Calculated properties

| Compound | Case | Functional | Remark | Trap energy ET − Ev in Si0.75Ge0.25 band-edge reference, vertical transition -1 → 0 [eV] | E_rel (q: -1 → 0, after the vertical transition) [eV] | ΔQ (0/-1) [amu^½ Å] |
|---|---|---|---|---|---|---|
| O_i near the SiO2/Si-strained Si0.75Ge0.25(001) interface | d = 1.8 Å from interface 1 into Si0.75Ge0.25, q = 0: 2 Si neighbours, q = -2: 2 Si neighbours | HSE06 | one site in one model; one charge is only metastable; its rebonding leaves an atom further out short of a bond; the defect moves or rebonds away from this site; its depth differs with its charge; this method missed its lab check; includes rebonding | 0.13 | 3.66 | 10.9 |